{"formula": "clean InSb (110) facet", "case": "neutral Mg atom on In's site, in-plane supercell area 1.80 nm²", "xc": "HSE06-D3(BJ)//r²SCAN+rVV10", "remark": "r2SCAN+rVV10 missed its lab check; its electronic state is in doubt", "surface segregation energy referenced to layer 6, negative if favored [eV]": -0.09, "segregation energy from the sixth atomic layer to the second atomic layer, negative if favourable [eV]": 0.01, "E(layer 3) − E(layer 6) [eV]": 0.00, "segregation energy from the sixth to the fourth atomic layer, negative if favourable [eV]": -0.02}